DFT results

amorphous In-Ga-Zn oxide (In:Ga:Zn = 1:3:6), O atom (neighbours Zn at 1.85 Å (which has 3 O), Zn at 2.03 Å (4 O), Zn at 2.07 Å (4 O), In at 2.18 Å (5 O)), defect-free, quenched sample 8, 1 eV broadening, energy scale calibrated to ZnO's measured peak
functional: r2SCAN with a full core hole
remark: not checked against measurements; a learned potential made the glass
O K-edge absorption intensity at the top of peak 1 of 4 (as a cross section): 0.82 Mb
O K-edge absorption cross section at the 2nd of 4 peaks: 0.90 Mb
O K-edge absorption cross section at the 3rd of 4 peaks: 0.81 Mb
maximum cross-section of the 4th of 4 peaks in the O K-edge absorption spectrum: 0.41 Mb

amorphous In-Ga-Zn oxide (In:Ga:Zn = 1:3:2), O atom (neighbours Ga at 1.82 Å (which has 4 O), Ga at 1.92 Å (4 O), Zn at 1.99 Å (4 O)), defect-free, quenched sample 5, 1 eV broadening, energy scale calibrated to ZnO's measured peak
functional: r2SCAN with half a core hole
remark: not checked against measurements; a learned potential made the glass
O K-edge absorption intensity at the top of peak 1 of 3 (as a cross section): 0.95 Mb
O K-edge absorption cross section at the 2nd of 3 peaks: 1.06 Mb
O K-edge absorption cross section at the 3rd of 3 peaks: 0.73 Mb